Computed values

Compound  Case  Method  Remark  Result
hydroxylated monoclinic HfO2(-111), with 2.3 terminal OH and 2.3 bridging OH per nm²  surface Hf atom (bonded to 6 O, and to O of the adsorbate; 1.8 Å below the adsorbate-free surface's top heavy atom) beside intact adsorbed BuPO3H2, coverage 0.76 per nm²  HSE06 ΔSCF on r²SCAN+rVV10 geometries  its lab check passed, but had no case like this; at best metastable, as a reacted form is lower; less sure for a transition metal in a compound  ΔEB(Hf 4f7/2) relative to the substrate line 0.13 eV
O(2×1)/Mo(110) with threefold-hollow adsorption at θ_O = 0.5  Hf atom (bonded to 4 I, and to 2 O of the surface) of intact adsorbed HfI4, adsorption density 0.89 nm⁻²  r²SCAN ΔSCF on r²SCAN+rVV10 geometries  not checked against measurements; less sure for a transition metal in a compound  Hf 4f7/2 CLS relative to Hf coordinated to 4 I in an isolated HfI4 molecule, with the pre-adsorption surface work function added -2.07 eV; initial-state Hf 4f7/2 CLS vs Hf bonded to 4 I in HfI4(g), after adding Φ of the adsorbate-free surface -0.07 eV; final-state (FS) term of the Hf 4f7/2 CLS (ref. Hf bound to 4 I in HfI4 gas, adsorbate-free surface WF added) -2.00 eV
(101)-oriented α-cristobalite SiO2 with a single-silanol surface concentration of 4.9 × 10¹⁴ cm⁻²  Hf atom (in C6H17HfN2O; bonded to O and 2 N, and to 2 O of the surface) of the adsorbed product of the step O-Hf(NEtMe)3* + H2O → O-Hf(NEtMe)2(OH)* + HNEtMe (earlier: Hf(NEtMe)4 binds at O-H and loses NEtMe as HNEtMe), adsorption density 0.61 nm⁻²  HSE06 ΔSCF on r²SCAN+rVV10 geometries  not checked against measurements; the product may have lower forms; less sure for a transition metal in a compound  Hf 4f7/2 BE shift (ref. Hf bound to 4 N in gaseous TEMAH) 1.03 eV
bare β-Si3N4(10-10)  Hf atom (in Cl2Hf; bonded to 2 Cl, and to 3 N of the surface) of reacted HfCl4 (split into Cl2Hf (on N and Si) and 2 × Cl (on Si)), coverage 0.76 per nm²  PBEsol ΔSCF on r²SCAN+rVV10 geometries  not checked against measurements; other products may be lower; less sure, as electrons probably drifted into a level that the hole pulls down; less sure for a transition metal in a compound  hafnium 4f7/2 core-electron binding energy shift (ΔCEBE) from Hf bonded to 4 Cl in gaseous HfCl4 -1.38 eV
(2×1)-reconstructed Si(100) surface with one Si–OH and one Si–H per dimer, all Si–OH on the same side of the row  Hf atom (bonded to 4 F, and to 2 O of the surface) of intact adsorbed HfF4, adsorption density 0.85 nm⁻²  PBEsol ΔSCF on r²SCAN+rVV10 geometries  not checked against measurements; less sure, as electrons probably drifted into a level that the hole pulls down; less sure for a transition metal in a compound  hafnium 4f7/2 core-electron binding energy shift (ΔCEBE) from Hf bonded to 4 F in gaseous HfF4 -3.41 eV
amorphous Al2O3 with 7.2 OH groups/nm²  Hf atom (bonded to 10 C and 2 Cl, and to O of the surface) of intact adsorbed HfCp2Cl2, adsorption density 0.90 nm⁻²  HSE06 ΔSCF on r²SCAN+rVV10 geometries  not checked against measurements; one small patch, and a learned potential made the glass; the surface is metastable, as it has a lower form; less sure for a transition metal in a compound  core-level Hf 4f7/2 binding-energy shift (relative to Hf bonded to 2 Cl and 10 C in gaseous HfCp2Cl2) -0.51 eV